Computed values

Ni5Zn2SiB2 (space group P4/mbm) | r²SCAN | magnetic moment per atom 0.00 μ_B/atom
YGe3 (space group Cmcm) | r²SCAN | calculated E_gap 0.00 eV